Calculated properties

| Compound | Symmetry | Method | Remark | Energy of mixing from TiW3 and TiTa3 in the Immm structure [meV/atom] |
|---|---|---|---|---|
| Ti-Ta-W compound TiTa2W | C2 | RPA@r2SCAN | doubtful: it includes the strain energy of another functional's geometry | -35.53 |